Ba6Lu2Ti4O17 (P6_3/mmc, #194) by r2SCAN+U => modulus of rigidity 60 GPa, E-modulus 154 GPa
NaCu3Hf2O6 (C2/m, #12), (110)-oriented surface by r2SCAN => surface formation energy 0.9 J m-2
ordered GeSb0.5As1.5 (Pbam, #55), gap: G0W0, wavelength: 365, period: 100, width: 30, height: 150 by Meep, on r2SCAN+rVV10 with the gap of G0W0@r2SCAN => WGP extinction ratio at 365 nm 62.2 dB, wire grid polarizer transmission (365 nm) 57 %
HfBeSi (P6_3/mmc, #194) by phonons alone in r2SCAN, at 300 K => electron mean free path λ at room temperature (r2SCAN) 33.4 nm
RuAsP (Pmn21) by r2SCAN => theoretical smallest valence-to-conduction band separation at the same k-point 1.04 eV
orthorhombic beryllium silicon nitride by HSE06 => theoretical smallest valence-to-conduction band separation at the same k-point 6.67 eV
Sr3Hg2H4 (I4/mmm) by r2SCAN => density 6.02 g/cc, energy above the convex hull of competing phases 47 meV atom⁻¹, cohesive energy (E_coh) 2.32 eV/atom, DOS(EF) 0.26 per eV per atom
CoNi2Ga2Ge (Cmmm, #65) by r2SCAN => formation energy from the elements -0.3 eV/atom
SrFe2O4 (Cmc2_1, #36) by r2SCAN => formation energy from the elements -2.2 eV/atom
SnV3O8 (P1, #1) by r2SCAN+U => formation energy from the elements -2.3 eV/atom
TlPbTa2O5F3 (P21/c) by r2SCAN => mean atomic volume 15 A^3/atom
TaSi2N4 (R3m) by r2SCAN => modulus of rigidity 69 GPa, E-modulus 169 GPa